Computed values

1. Mo4ReS9Te (Cm), -2.4% biaxial strain in the (001) plane: mBEEF computed band gap 0.00 eV